First-principles data

Crystal	Space group	Method	Remark	Result
AgRhPt2Al4	P4mm, No. 99	GGA-PBEsol	without LO-TO splitting	highest zone-center phonon 363 cm-1
In2GaAsPSb	Cm	GGA-PBEsol	-	lowest optical phonon at the zone centre (negative if imaginary) 45.57 cm⁻¹